Calculated properties

[r2SCAN+rVV10] OH-covered SiO₂ (101) surface (α-cristobalite model) with 4.9 (Si-O)3Si-OH groups per nm², etch step (*O)2(*S)SiF + HCl(g) → (*O)(*S)SiClF + *OH (HCl breaking the Si-O back bond; S in place of one of the site's O neighbours), 1.63 nm² supercell (remark: not checked against measurements): adsorption energy before reaction (negative if bound) = -0.34 eV, energy change from the separated reactants to the product = 0.77 eV, reaction energy from the separated reactants to the product, at the best site found = 0.22 eV
[r2SCAN+rVV10] β-Si₃N₄(0001) surface with 6.0 NH₂/nm² and 6.0 NH/nm², reaction N-Hf(NEtMe)3* + NH3 → N-Hf(NH2)(NEtMe)2* + HNEtMe (co-reactant's ligand exchange; following N-H* + Hf(NEtMe)4 → N-Hf(NEtMe)3* + HNEtMe; the grafted Hf is bonded to one NH and one NH2 of the surface), 1.50 nm² supercell (remark: not checked against measurements): adsorption energy before reaction (negative if bound) = -0.70 eV, net reaction energy including product desorption, from separated reactants to separated products = 0.11 eV, E(separated products, best site found) − E(separated reactants) = -0.13 eV, energy of reaction from isolated reactants to adsorbed products, before any product desorbs = -0.03 eV, energy needed to release the adsorbed product into the gas phase = 0.14 eV
[rev-vdW-DF2//r2SCAN+rVV10] Ru(0001), with a quarter layer of O in hcp hollows (2×2), etch step HBr(g) → Br (on 1 Ru) + H (on 1 O) (HBr splitting its H-Br bond, starting over Ru and O), 1.01 nm² supercell (remark: not checked against measurements): adsorption energy before reaction (negative if bound) = -0.70 eV, energy change from the separated reactants to the product = -1.28 eV
[HSE06-D3(BJ)//r2SCAN+rVV10] Si(100)-(2×1) slab fully Cl-capped at the dimers, one Cl per dimer atom, etch step (*Ge)2(*SiCl)SiCl + HCl(g) → (*Ge)2SiCl2 + *SiHCl (HCl breaking the Si-Si dimer bond; Ge in place of two of the site's Si neighbours), 1.18 nm² supercell (remark: not checked against measurements): adsorption energy before reaction (negative if bound) = -0.17 eV, energy change from the separated reactants to the product = -0.13 eV
[RPBE//r2SCAN+rVV10] clean β2(2×4) reconstruction of GaAs(001), reaction In(CH3)3(g) → In(CH3)2* + CH3* (dissociative adsorption; In(CH3)2 goes to the As atom and CH3 to the Ga atom) at a threefold atom at the trench's edge and the dimer atom that it bears (bare Ga and bare As), 2.55 nm² supercell (remark: not checked against measurements): adsorption energy before reaction (negative if bound) = 0.20 eV, energy change on going from the separated reactants to the product = -0.72 eV
[RPBE//r2SCAN+rVV10] clean rutile TiO₂(110) surface, ligand transfer O* + CCl4 → O-CCl3* + Cl*, which hands Cl to a top Ti atom (originally bonded to 5 O), 1.15 nm² supercell (remark: not checked against measurements; sensitive to the slab's thickness): adsorption energy before reaction (negative if bound) = 0.44 eV
[ωB97M-V//r2SCAN+rVV10] H-terminated Si(001)-(2×1) except at the reaction site, reaction SiH3CH3(g) → SiH3* + CH3* (dissociative adsorption) at the two atoms of one dimer (bare Ge and bare Ge), 2.36 nm² supercell (remark: not checked against measurements): adsorption energy before reaction (negative if bound) = -0.57 eV, energy change on going from the separated reactants to the product = -1.85 eV
[RPBE//r2SCAN+rVV10] Ge(001)-2x1:Cl, reaction P(SiH3)3(g) + Cl* → P(SiH3)2* + SiH3Cl(g) (exchange with a surface group; the two bonds swap partners) at a surface Ge atom, 2.56 nm² supercell (remark: not checked against measurements): adsorption energy before reaction (negative if bound) = 0.74 eV, net reaction energy including product desorption, from separated reactants to separated products = 0.47 eV, energy of reaction from isolated reactants to adsorbed products, before any product desorbs = 1.53 eV, energy needed to release the adsorbed product into the gas phase = -1.06 eV
[rev-vdW-DF2//r2SCAN+rVV10] hydroxylated wurtzite ZnO(0001) with 5.6×10¹⁴ cm⁻² bridging OH groups, reaction O-H* + GaMe3 → O-GaMe2* + CH4 (first ligand exchange), 1.08 nm² supercell (remark: not checked against measurements; a more strongly bound state lies off this path; the polar slab has an unscreened field): adsorption energy before reaction (negative if bound) = -1.15 eV
[RPBE//r2SCAN+rVV10] otherwise H-passivated 4H-SiC(0001̄) surface with bilayer-high steps, reaction AlCl3(g) → AlCl2* + Cl* (dissociative adsorption; AlCl2 goes to the C atom and Cl to the Si atom) at an atom of a step's edge and the lower terrace's nearest (bare Si and bare C), 2.62 nm² supercell (remark: not checked against measurements): adsorption energy before reaction (negative if bound) = -2.00 eV
[RPBE//r2SCAN+rVV10] fluorinated α-Al2O3(0001), with 5.1 terminal F and 5.1 bridging F per nm², etch step *AlF2 + HF(g) → *AlF2-F + H (on 1 O) (HF splitting its H-F bond), cell area 1.37 nm² (remark: not checked against measurements): reactant adsorption energy (negative if bound) = -0.25 eV
[rev-vdW-DF2//r2SCAN+rVV10] clean monoclinic HfO₂(001) surface, etch step CF3I(g) → CF3 (on 1 O) + I (on 2 Hf) (CF3I breaking its C-I bond), 1.06 nm² supercell (remark: not checked against measurements; the surface is metastable, as it has a lower form): adsorption energy before reaction (negative if bound) = -0.59 eV, energy change from the separated reactants to the product = -2.56 eV
[HSE06-D3(BJ)//r2SCAN+rVV10] HfF₄ in amorphous form, ligand transfer F* + SiCl4 → Cl* + SiFCl3, which hands Cl to a top Hf atom (originally bonded to 6 F), 1.39 nm² supercell (remark: not checked against measurements; one site of one small amorphous model): adsorption energy before reaction (negative if bound) = -0.57 eV, reaction energy ΔE = E(separated products) − E(separated reactants) = -0.33 eV, energy of reaction from the isolated reactants to the adsorbed products, without desorption = -0.76 eV, energy of the desorbed gaseous product relative to its adsorbed state = 0.43 eV
[rev-vdW-DF2//r2SCAN+rVV10] α-AlF3(01-12) with one added AlF3 unit, ligand transfer F* + AlH(CH3)2 → H* + AlF(CH3)2, which hands H to the added Al atom (originally bonded to 5 F), 1.92 nm² cell (remark: not checked against measurements): adsorption energy before reaction (negative if bound) = -2.23 eV, reaction energy ΔE = E(separated products) − E(separated reactants) = -0.28 eV
[r2SCAN+rVV10] a-InGaZnO₄ with 6.9 OH/nm², reaction O-MoO2Cl* + H2O → O-MoO2(OH)* + HCl (co-reactant's ligand exchange; following O-H* + MoO2Cl2 → O-MoO2Cl* + HCl; the grafted Mo is bonded to one O and one OH of the surface), 1.16 nm² supercell (remark: not checked against measurements; one patch of a glass that a learned potential made): adsorption energy before reaction (negative if bound) = -1.18 eV, net reaction energy including product desorption, from separated reactants to separated products = 0.34 eV, E(separated products, best site found) − E(separated reactants) = 0.22 eV
[r2SCAN+rVV10] bare IrO2(110), etch step Cl2(g) → 2 Cl (each on 1 Ir) (Cl2 breaking its Cl-Cl bond), 1.20 nm² cell (remark: not checked against measurements): adsorption energy before reaction (negative if bound) = -1.61 eV, energy change from the separated reactants to the product = -4.19 eV